Simulation summary

HSE06 hybrid DFT run on 3C-SiC, Zn_Si defect, 3C polytype, charge -1, spin 1/2, about C3v symmetry, nucleus: C with 4 Si at 1.88 to 1.90 Å, 2.93 Å from the atom with the most spin, mean of 3 alike finished: principal ¹³C hyperfine coupling constant of smallest magnitude = 8.37 MHz, middle principal component of the carbon-13 HFC tensor (ordered by magnitude) = 8.57 MHz, largest-magnitude principal component of the carbon-13 HFC tensor = 23.5 MHz, core spin-polarisation contribution to the ¹³C Fermi contact term = -5.30 MHz
HSE06 hybrid DFT run on C (Fd-3m), Be on C's site next to Sn on C's site, charge -1, spin 1/2, about C3v symmetry, nucleus: C with 4 C at 1.54 to 1.57 Å, 2.4 Å from the atom with the most spin, mean of 3 alike finished: principal ¹³C hyperfine coupling constant of smallest magnitude = 19.2 MHz, middle principal component of the carbon-13 HFC tensor (ordered by magnitude) = 19.4 MHz, largest-magnitude principal component of the carbon-13 HFC tensor = 21.7 MHz, core spin-polarisation contribution to the ¹³C Fermi contact term = -0.20 MHz